Crystal & Space group & Functional & Result & experimental value \\
\hline
ZnAuPtLi & I4/mmm, tetragonal & r²SCAN+rVV10 & density ρ 13.62 g/cm³; E_hull (compound itself excluded from the hull) 32 meV/atom; cohesion energy 3.84 eV per atom; electronic DOS g(E_F) 0.23 per eV per atom & - \\
PdBa₂O₂I₂ & I4/mmm, tetragonal & GGA-PBE & density ρ 5.44 g/cm³; E_hull (compound itself excluded from the hull) 69 meV/atom; cohesion energy 3.99 eV per atom & - \\
B2 nickel monosilicide & Pm-3m, cubic & GGA-PBE & density ρ 6.31 g/cm³; cohesion energy 4.93 eV per atom; electronic DOS g(E_F) 0.29 per eV per atom & NiSi (Pnma): density = 5.92 g/cm³ \\
Nb₇B₄C₄ & Immm, orthorhombic & r²SCAN & density ρ 7.51 g/cm³; E_hull (compound itself excluded from the hull) -21 meV/atom; cohesion energy 7.44 eV per atom; electronic DOS g(E_F) 0.19 per eV per atom & - \\